Computed values

Q: What does transition-state theory on optB88-vdW//r2SCAN+rVV10 give for the reaction MoF6 → MoF5* + F* at a full inhibitor layer of aniline (bound by aniline → C6H6N* + ½ H2; 2.7 per nm²), less one molecule per cell, on bare W(110) (1.48 nm² cell, gas at 10 Pa) (remark: not checked against measurements; an unconfirmed saddle; the product can fall back, so it assumes a further step that takes 1 s; with estimated vibrations)?
A: The log10 of the net rate per site in s⁻¹, ignoring competing reactions (250 °C) is 0.8, the log10 of the net rate per site in s⁻¹, ignoring competing reactions (400 °C) is 0.6 and the log10 of the net rate per site in s⁻¹, ignoring competing reactions (550 °C) is 0.5.

Q: What does transition-state theory on optB88-vdW//r2SCAN+rVV10 give for the reaction [C4H9S]* + CoCp(CO)2 → [C4H9S]Co(C5H5)(CO)* + CO (CoCp(CO)2 = dicarbonyl(cyclopentadienyl)cobalt) at a full inhibitor layer of butanethiol (bound by BuSH → C4H9S* + ½ H2; 6.1 per nm²) on clean Co(0001) surface (1.47 nm² surface unit cell, gas-phase pressure of 10 Pa) (remark: not checked against measurements; from a constrained structure, not a true saddle; the final products' energy is unknown; with estimated vibrations)?
A: The log10 of the net rate per site in s⁻¹, ignoring competing reactions (150 °C) is -53.5, the log10 of the net rate per site in s⁻¹, ignoring competing reactions (250 °C) is -43.6 and the log10 of the net rate per site in s⁻¹, ignoring competing reactions (350 °C) is -36.8.

Q: What does transition-state theory on optB88-vdW//r2SCAN+rVV10 give for the reaction [C2H5S]* + Mo(CO)6 → [C2H5S]Mo(CO)5* + CO at a full inhibitor layer of diethyl sulfide (bound by Et2S → C2H5S* + C2H5*; 2.2 per nm²), less one molecule per cell, on TiN(100) (clean surface) (1.78 nm² surface unit cell, gas-phase pressure of 10 Pa) (remark: not checked against measurements; an unconfirmed saddle; with estimated vibrations)?
A: The log10 of the net rate per site in s⁻¹, ignoring competing reactions (150 °C) is -1.9, the log10 of the net rate per site in s⁻¹, ignoring competing reactions (250 °C) is -1.9 and the log10 of the net rate per site in s⁻¹, ignoring competing reactions (350 °C) is -1.9.

Task: estimate the transition-state theory on ωB97M-V//r2SCAN+rVV10 result for the reaction [C4H9S]* + HfCp(OMe)3 → OMe* + [C4H9S]Hf(C5H5)(OMe)2 (HfCp(OMe)3 = (cyclopentadienyl)trimethoxohafnium) at a full inhibitor layer of butanethiol (bound by BuSH + OH* → C4H9S* + H2O; 3.3 per nm²), less one molecule per cell, on a-HfO2 with an OH site density of 6.7 sites/nm² (1.19 nm² surface unit cell, gas-phase pressure of 10 Pa) (remark: not checked against measurements; no saddle was found; one patch of a glass that a learned potential made; the products lie above the transition state; with estimated vibrations).
Answer: log10 of the net rate per site in s⁻¹, ignoring competing reactions (150 °C) -14.8, log10 of the net rate per site in s⁻¹, ignoring competing reactions (250 °C) -8.9 and log10 of the net rate per site in s⁻¹, ignoring competing reactions (350 °C) -6.8

Task: estimate the transition-state theory on optB88-vdW//r2SCAN+rVV10 result for the reaction C2H3O2* + N2H4 → AcOH + NHNH2* at a full inhibitor layer of acetic acid (bound by AcOH + OH* → C2H3O2* + H2O; 0.7 per nm²) on SiOCH, modeled as methylated amorphous SiO2 with 2.8 Si-CH3 and 1.4 OH per nm² (1.45 nm² surface unit cell, gas-phase pressure of 10 Pa) (remark: r2SCAN+rVV10 missed its lab check on layers' densities and losses; a higher saddle may lie on the way; one patch of a glass that a learned potential made; the slab may have a lower form).
Answer: log10 of the net rate per site in s⁻¹, ignoring competing reactions (150 °C) -2.3, log10 of the net rate per site in s⁻¹, ignoring competing reactions (250 °C) -1.9, log10 of the net rate per site in s⁻¹, ignoring competing reactions (350 °C) -1.6 and log10 of the net rate per site in s⁻¹, ignoring competing reactions (450 °C) -1.4

Task: estimate the transition-state theory on ωB97M-V//r2SCAN+rVV10 result for the reaction Mo(MeCp)(CO)2(NO) → Mo(MeCp)(CO)(NO)* + CO (Mo(MeCp)(CO)2(NO) = dicarbonyl(methylcyclopentadienyl)(nitrosyl)molybdenum) on a-Ta2O5 with an OH site density of 4.7 sites/nm² (1.27 nm² surface unit cell, gas-phase pressure of 10 Pa) (remark: r2SCAN+rVV10 missed its lab check on sticking probabilities; one patch of a glass that a learned potential made; other bonds change too; the slab has a lower form; with estimated vibrations).
Answer: log10 of the net rate per site in s⁻¹, ignoring competing reactions (150 °C) -2.5, log10 of the net rate per site in s⁻¹, ignoring competing reactions (250 °C) -1.2, log10 of the net rate per site in s⁻¹, ignoring competing reactions (350 °C) -1.4 and log10 of the net rate per site in s⁻¹, ignoring competing reactions (450 °C) -1.5

Q: What does transition-state theory on optB88-vdW//r2SCAN+rVV10 give for the reaction N-H* + MoF6 → N-MoF5* + HF on θ-TaN(0001) with 1 ML NH on the next-layer N sites (0.89 nm² surface unit cell, gas-phase pressure of 10 Pa) (remark: r2SCAN+rVV10 missed its lab check on sticking probabilities; includes a rearrangement of the surface; its electronic state is in doubt)?
A: The log10 of the net rate per site in s⁻¹, ignoring competing reactions (150 °C) is -5.6, the log10 of the net rate per site in s⁻¹, ignoring competing reactions (250 °C) is -2.4, the log10 of the net rate per site in s⁻¹, ignoring competing reactions (350 °C) is -1.6 and the log10 of the net rate per site in s⁻¹, ignoring competing reactions (450 °C) is -1.5.

Q: What does transition-state theory on optB88-vdW//r2SCAN+rVV10 give for the reaction Ge-H* + RuO4 → Ge-(RuO4·H)* on Ge(100)-(2×1) with H-Ge-Ge-H surface dimers (one H per dimer atom) (1.28 nm² surface unit cell, gas-phase pressure of 10 Pa) (remark: r2SCAN+rVV10 missed its lab check on sticking probabilities; a lower path may exist; an electron probably moves on adsorption; the path was followed in a higher electronic state)?
A: The log10 of the net rate per site in s⁻¹, ignoring competing reactions (150 °C) is 4.3, the log10 of the net rate per site in s⁻¹, ignoring competing reactions (250 °C) is 4.2, the log10 of the net rate per site in s⁻¹, ignoring competing reactions (350 °C) is 4.1 and the log10 of the net rate per site in s⁻¹, ignoring competing reactions (450 °C) is 3.6.

Q: What does transition-state theory on r2SCAN+rVV10 give for the reaction Ru(tmm)(CO)3 → Ru(tmm)(CO)2* + CO* (Ru(tmm)(CO)3 = tricarbonyl(trimethylenemethane)ruthenium) at a full inhibitor layer of aniline (bound by aniline → C6H6N* + ½ H2; 5.4 per nm²), less one molecule per cell, on clean Cu(111) surface (1.48 nm² surface unit cell, gas-phase pressure of 10 Pa) (remark: not checked against measurements; a surface atom is drawn up, over an unknown barrier; from a constrained structure, not a true saddle; the final products' energy is unknown; with estimated vibrations)?
A: The log10 of the net rate per site in s⁻¹, ignoring competing reactions (150 °C) is -36.3, the log10 of the net rate per site in s⁻¹, ignoring competing reactions (250 °C) is -29.6 and the log10 of the net rate per site in s⁻¹, ignoring competing reactions (350 °C) is -25.0.

Q: What does transition-state theory on optB88-vdW//r2SCAN+rVV10 give for the reaction [C4H9S]* + MoO2(acac)2 → acac* + [C4H9S]MoO2(acac) (MoO2(acac)2 = bis(acetylacetonato)dioxomolybdenum) at a full inhibitor layer of butanethiol (bound by BuSH → C4H9S* + ½ H2; 5.9 per nm²), less one molecule per cell, on bare Mo(110) (1.54 nm² cell, gas at 10 Pa) (remark: not checked against measurements; from a constrained structure, not a true saddle; the separated products may be too high; the top may be a constrained point on the way into the layer; with estimated vibrations)?
A: The log10 of the net rate per site in s⁻¹, ignoring competing reactions (150 °C) is -29.9, the log10 of the net rate per site in s⁻¹, ignoring competing reactions (250 °C) is -24.7 and the log10 of the net rate per site in s⁻¹, ignoring competing reactions (350 °C) is -21.1.

Task: estimate the transition-state theory on rev-vdW-DF2//r2SCAN+rVV10 result for the reaction Ru(EtCp)2 → C14H17Ru* + H* (by C-H scission; Ru(EtCp)2 = bis(ethylcyclopentadienyl)ruthenium) at a full inhibitor layer of 1-hexene (bound by BuCHCH2 → C6H11* + ½ H2; 4.4 per nm²), less one molecule per cell, on clean Ru(0001) surface (1.57 nm² surface unit cell, gas-phase pressure of 10 Pa) (remark: not checked against measurements; an unconfirmed saddle; assumes that the H is carried off; with estimated vibrations).
Answer: log10 of the net rate per site in s⁻¹, ignoring competing reactions (150 °C) 1.8, log10 of the net rate per site in s⁻¹, ignoring competing reactions (250 °C) 1.1 and log10 of the net rate per site in s⁻¹, ignoring competing reactions (350 °C) 0.7

Task: estimate the transition-state theory on optB88-vdW//r2SCAN+rVV10 result for the reaction Si-H* + Ru(dmbd)(CO)3 → Si-Ru(CO)3(dmbd·H)* (Ru(dmbd)(CO)3 = tricarbonyl(2,3-dimethylbutadiene)ruthenium) on dimerized (100) face of Si0.5Ge0.5 (2×1 reconstruction, every dimer atom singly H-terminated) (1.22 nm² surface unit cell, gas-phase pressure of 10 Pa) (remark: r2SCAN+rVV10 missed its lab check on sticking probabilities; one random arrangement of the alloy; the product can fall back, so it assumes a further step that takes 1 s; the saddle may be that of another motion; with estimated vibrations).
Answer: log10 of the net rate per site in s⁻¹, ignoring competing reactions (150 °C) -10.1, log10 of the net rate per site in s⁻¹, ignoring competing reactions (250 °C) -10.8, log10 of the net rate per site in s⁻¹, ignoring competing reactions (350 °C) -11.2 and log10 of the net rate per site in s⁻¹, ignoring competing reactions (450 °C) -11.6

Task: estimate the transition-state theory on optB88-vdW//r2SCAN+rVV10 result for the reaction O-H* + Zr(NMe2)4 → O-Zr(NMe2)3* + HNMe2 (Zr(NMe2)4 = tetrakis(dimethylamido)zirconium) at a full inhibitor layer of butanethiol (bound by BuSH + OH* → C4H9S* + H2O; 3.0 per nm²), less one molecule per cell, on m-ZrO2(-111) hydroxylated with 4.5 bridging OH nm⁻² (1.33 nm² surface unit cell, gas-phase pressure of 10 Pa) (remark: not checked against measurements; an unconfirmed saddle; other bonds change too; with estimated vibrations).
Answer: log10 of the net rate per site in s⁻¹, ignoring competing reactions (150 °C) 4.2, log10 of the net rate per site in s⁻¹, ignoring competing reactions (250 °C) 3.1 and log10 of the net rate per site in s⁻¹, ignoring competing reactions (350 °C) 1.3

Task: estimate the transition-state theory on rev-vdW-DF2//r2SCAN+rVV10 result for the reaction MoO2Cl* + H2 → MoHOCl(OH)* on wurtzite CoO(0001) with 5.7 bridging OH per nm² (a model of cobalt's native oxide), carrying the product of MoO2Cl2 → MoO2Cl* + Cl* (1.40 nm² cell, gas at 10 Pa) (remark: not checked against measurements; other bonds change too; the product can fall back, so it assumes a further step that takes 1 s; this method nearly closes the oxide's gap; with estimated vibrations).
Answer: log10 of the net rate per site in s⁻¹, ignoring competing reactions (150 °C) -14.9, log10 of the net rate per site in s⁻¹, ignoring competing reactions (250 °C) -14.0, log10 of the net rate per site in s⁻¹, ignoring competing reactions (350 °C) -13.6 and log10 of the net rate per site in s⁻¹, ignoring competing reactions (450 °C) -13.3

Q: What does transition-state theory on rev-vdW-DF2//r2SCAN+rVV10 give for the reaction O-H* + Hf(MeCp)2Me2 → O-Hf(MeCp)2Me* + CH4 (Hf(MeCp)2Me2 = dimethylbis(methylcyclopentadienyl)hafnium) on amorphous MoO3 with 4.1 OH per nm² (a model of molybdenum's native oxide) (1.46 nm² cell, gas at 10 Pa) (remark: this method missed its lab check on sticking probabilities; from a constrained structure, not a true saddle; one patch of a glass that a learned potential made; with estimated vibrations)?
A: The log10 of the net rate per site in s⁻¹, ignoring competing reactions (150 °C) is 2.7, the log10 of the net rate per site in s⁻¹, ignoring competing reactions (250 °C) is 1.9, the log10 of the net rate per site in s⁻¹, ignoring competing reactions (350 °C) is 1.3 and the log10 of the net rate per site in s⁻¹, ignoring competing reactions (450 °C) is 0.9.

Q: What does transition-state theory on rev-vdW-DF2//r2SCAN+rVV10 give for the reaction C10H23Si* + H2 → C10H24Si + H* at a full inhibitor layer of (dimethylamino)dimethyl(octyl)silane (bound by SiMe2(nOct)(NMe2) + H* → SiC10H23* + C2H7N; 2.7 per nm²) on a-Al2O3 with an OH site density of 7.2 sites/nm² (1.11 nm² surface unit cell, gas-phase pressure of 10 Pa) (remark: r2SCAN+rVV10 missed its lab check on layers' densities and losses; a lower path may exist; crowded by its periodic images; includes a surface proton's move; one patch of a glass that a learned potential made; other bonds change too; the loss may only thin the layer; the slab has a lower form; with estimated vibrations)?
A: The log10 of the net rate per site in s⁻¹, ignoring competing reactions (150 °C) is -24.5, the log10 of the net rate per site in s⁻¹, ignoring competing reactions (250 °C) is -19.4, the log10 of the net rate per site in s⁻¹, ignoring competing reactions (350 °C) is -15.9 and the log10 of the net rate per site in s⁻¹, ignoring competing reactions (450 °C) is -13.4.